DFT results

Formula; Case; Theory; Remark; Result
Si(100)-p(2×2) (clean, buckled dimers); "surface Si atom (bonded to 3 Si, and to S of the adsorbate; 0.3 Å below the adsorbate-free surface's top heavy atom) beside reacted SOCl2 (split into OS (on Si) and 2 × Cl (on Si)), adsorbed at an areal density of 0.85/nm²"; r²SCAN+rVV10; other products may be lower; "shortest Si–Si bond length 2.33 angstrom; longest Si–Si bond length 2.42 angstrom; length of the Si-S bond to the adsorbed species 2.20 angstrom"
bare, unpassivated (001) surface of the C54 polymorph of TiSi2; "surface Si atom (bonded to 2 Si and 4 Ti, and to Ru of the adsorbate; 0.1 Å above the adsorbate-free surface's top heavy atom) beside intact adsorbed RuCp2, adsorbed at an areal density of 0.64/nm²"; r²SCAN+rVV10; "the thin slab distorts; the surface is metastable, as it has a lower form; partly dissociated, with a bond stretched by over 18%"; "shortest Si–Si bond length 2.57 angstrom; longest Si–Si bond length 2.61 angstrom; smallest bonded Si–Ti distance 2.60 angstrom; maximum Si–Ti bond length 2.88 angstrom; length of the Si-Ru bond to the adsorbed species 2.36 angstrom"